Simulation summary

- the aqueous cleavage of the Si-H bond of SiH3-H by water (helped by NH3), 3 further explicit waters, etchant at 1 mol/L, an alternative to the lowest path found, associative path: ωB97M-V/C-PCM//B3LYP-D4 (remark: this method missed its lab check) Gibbs energy barrier at 25 °C (largest rise from the reactants or any minimum reached first) 95.5 kJ/mol